First-principles data

parallel bilayer of WGe2N4 in AbBcBbA AbBcBbA stacking, atomic planes listed from the bottom, A/B/C for anions and a/b/c for cations by HSE06-D3(BJ) on r2SCAN+rVV10 geometries (remark: not checked against measurements; sensitive to the layer spacing, which this method didn't relax) → relative energy with respect to AbBcBbA BcCaCcB stacking 108.67 meV per unit cell